Calculated properties

When TaWSe2Te2 [P3m1] is calculated with rVV10, the lowest optical phonon at the zone centre (negative if imaginary) is 19.13 cm⁻¹.
When Heusler MnPd2In is calculated with HISS, the lowest optical phonon at the zone centre (negative if imaginary) is 113.0 cm⁻¹.
When MnMoAl [P4/nmm] is calculated with PBEsol, the lowest optical phonon at the zone centre (negative if imaginary) is 131.3 cm⁻¹.
We ran SevenNet-0 (machine-learned potential) on A15 V3Ir and found that its lowest optical phonon at the zone centre (negative if imaginary) is 90.70 cm⁻¹.
We ran HSE06 on Ti2PtPdGa2 [P-6m2] (at 16 GPa) and found that its lowest optical phonon at the zone centre (negative if imaginary) is 52.75 cm⁻¹.
We ran PBEsol on LaTaN2O [Pmc21] and found that its lowest optical phonon at the zone centre (negative if imaginary) is 75.23 cm⁻¹, its mean electronic relative permittivity is 9.801 and its long-wavelength refractive index (mean over directions) is 3.131.
We ran HSEsol on Pd2B [Pnnm] (+2% uniaxial strain along [001], other dimensions held) and found that its lowest optical phonon at the zone centre (negative if imaginary) is 97.55 cm⁻¹.
We ran PBEsol on W2IrCu [Cmmm] and found that its lowest optical phonon at the zone centre (negative if imaginary) is 63.92 cm⁻¹, its electron-phonon coupling constant λ is 0.491 and its electrons' mean free path at 300 K is 6.527 nm.
When Ba4AsSe2F [P2/m] is calculated with PET-MAD-S 1.6+D3(BJ) (machine-learned potential), the lowest optical phonon at the zone centre (negative if imaginary) is -74.01 cm⁻¹.
When ordered TiSi0.5Ge1.5 [P3m1] (on the lattice of Sn2SiGe3) is calculated with PET-MAD-S 1.6 (machine-learned potential), the lowest optical phonon at the zone centre (negative if imaginary) is 26.68 cm⁻¹.
We ran PBEsol on AgLaRu2Ge2 [P4mm] and found that its lowest optical phonon at the zone centre (negative if imaginary) is 69.77 cm⁻¹.
We ran PBEsol on Ir2PtNi [I-4m2] (+1.5% biaxial strain in the (001) plane, other dimensions held) and found that its lowest optical phonon at the zone centre (negative if imaginary) is 134.6 cm⁻¹.
We ran r2SCAN+D3(BJ) on Mo3S3Se2Te [P3m1] (-0.8% uniaxial strain along [1-100]) and found that its lowest optical phonon at the zone centre (negative if imaginary) is 20.71 cm⁻¹.
When Cr4Ru [I4/m] (-2% biaxial strain in the (001) plane) is calculated with r2SCAN, the lowest optical phonon at the zone centre (negative if imaginary) is 184.8 cm⁻¹.
When Hg2Zn4TeSSe4 [C2] (+3.6% shear strain between [100] and [010]) is calculated with Stillinger-Weber (force field), the lowest optical phonon at the zone centre (negative if imaginary) is 63.65 cm⁻¹.
We ran PBEsol on Au2ZnGeTe4 [I-4] and found that its lowest optical phonon at the zone centre (negative if imaginary) is 23.83 cm⁻¹.
We ran r2SCAN on VRuIr2O8 [Immm] and found that its lowest optical phonon at the zone centre (negative if imaginary) is 172.3 cm⁻¹.
When Nb3W3AlSn [R3] is calculated with PET-OMAD-S (machine-learned potential), the lowest optical phonon at the zone centre (negative if imaginary) is 88.23 cm⁻¹.
When hexagonal WSi2 [P6222] is calculated with LDA, the lowest optical phonon at the zone centre (negative if imaginary) is 157.2 cm⁻¹.
When Ca2AuO2Br [R-3m] is calculated with r2SCAN, the lowest optical phonon at the zone centre (negative if imaginary) is 71.84 cm⁻¹, the mean electronic relative permittivity is 4.031, the long-wavelength refractive index (mean over directions) is 2.008 and the birefringence (extraordinary less ordinary index) is -0.039.
When TiVGe2Si2 [F222] is calculated with PBEsol, the lowest optical phonon at the zone centre (negative if imaginary) is 126.6 cm⁻¹, the electron-phonon coupling constant λ is 0.214 and the electrons' mean free path at 300 K is 13.36 nm.
We ran r2SCAN on ordered In0.25Al0.75N [P3m1] (at 4 GPa) and found that its lowest optical phonon at the zone centre (negative if imaginary) is 96.89 cm⁻¹, its mean lattice thermal conductivity at 300 K is 105.0 W/(m K), its lattice thermal conductivity across the c axis at 300 K is 137.5 W/(m K), its lattice thermal conductivity along the c axis at 300 K is 39.76 W/(m K) and its mean lattice thermal conductivity at 300 K with a single isotope of each element is 105.6 W/(m K).
When Na2InGaS4 [I-4] is calculated with r2SCAN+D3(BJ), the lowest optical phonon at the zone centre (negative if imaginary) is 90.10 cm⁻¹, the mean electronic relative permittivity is 4.291, the long-wavelength refractive index (mean over directions) is 2.071 and the birefringence (extraordinary less ordinary index) is -0.006.
When SrPbN2 [I-42d] is calculated with PBEsol, the lowest optical phonon at the zone centre (negative if imaginary) is 99.51 cm⁻¹.